Computed values

[r²SCAN] amorphous La0.5Sc0.5O1.286N0.143 (remark: a learned potential made the glass): low-frequency dielectric constant = 26.5
[r²SCAN] amorphous 65.5SiO2–21.2B2O3–13.3MgO (mol%) (remark: a learned potential made the glass): low-frequency dielectric constant = 4.21
[r²SCAN] amorphous Si85Ge15 oxide (remark: a learned potential made the glass): low-frequency dielectric constant = 4.16
[r²SCAN] amorphous La36Hf35Zr29 oxynitride with 20% N (remark: a learned potential made the glass): low-frequency dielectric constant = 23.6